Task: estimate the BLYP result for YAu2Si2 in I4/mmm (remark: doubtful: it includes the strain energy of another functional's geometry).
Answer: heat of formation -0.39 eV per atom

Q: What does HSE06@PBE give for Y2C2N4O in C2/c?
A: The calculated direct band gap is 4.978 eV.

Task: estimate the GGA-PBEsol result for CsLiNb2O6 in P4/mmm.
Answer: shear modulus (VRH average) 101.8 GPa, Hill-averaged Young's modulus 258.4 GPa, C11 333.4 GPa, C12 144.8 GPa and C13 82.91 GPa

Q: What does r²SCAN give for Cu3Ni in I4/mmm (uniaxial strain ε = +2% along [100]) (remark: doubtful: the average over energy may be far from the value at the Fermi level itself, and can even change the other way)?
A: The density of states N(E) averaged over approximately EF ± 0.2 eV is 0.421 states/eV per atom.

Q: What does PET-OMat-S (machine-learned potential) give for Al2PAs in R3m (+3.6% (0001) biaxial strain, out-of-plane dimension fixed)?
A: The energy relative to the unstrained structure is 30.61 meV/atom and the mean in-plane stress (negative in compression) is 5.679 GPa.

Q: What does GGA-PBEsol give for NaMgPt4 in P-6?
A: The heat of formation is -0.29 eV per atom.

Q: What does PBE+SOC give for MgCdZn2Se4 in Pm?
A: The V/N is 26.4 Å³ per atom.

Q: What does PET-MAD-S 1.6 (machine-learned potential) give for TiMoS5 in Pmn21 (at 1 GPa) (remark: doubtful: it relaxed to a cell whose proportions differ from the given one's by over 8%)?
A: The V/N is 24.7 Å³ per atom.